An F atom (bonded to Si of the surface; one of 2 alike) of reacted ClF3 (split into ClFO (with O from the slab, with no bond to the surface) and 2 × F (on Si)) on dried a-SiO2 slab with a free OH coverage of 1.4 nm⁻² and strained Si exposed at the surface (coverage 0.69 per nm²) was studied in r2SCAN+rVV10 (remark: one small patch, and a learned potential made the glass; the surface is metastable, as it has a lower form; other products may be lower), where its F–Si bond length to the surface equals 1.58 angstrom and its z − z(top heavy atom of the adsorbate-free surface) equals 0.0 angstrom.
Within r2SCAN+rVV10, an F atom (bonded to Si of the surface) of reacted hexafluorobutadiene (split into C4F5 (on Si) and F (on Si)) on hydrogen-passivated Si(100)-2×1 surface with a single H on every dimer atom (coverage 0.85 per nm²) (remark: other products may be lower) is found to have a F–Si bond length to the surface of 1.61 angstrom and a z − z(top heavy atom of the adsorbate-free surface) of 1.4 angstrom.
Within r2SCAN meta-GGA, fluorine incorporated on the carbon sublattice in 4H-SiC (4H polytype, charge -1, Cs symmetry) is found to have a fluorine–silicon bond distance in the defect center of 1.627 angstrom and a net integrated spin magnetization of 0 μB.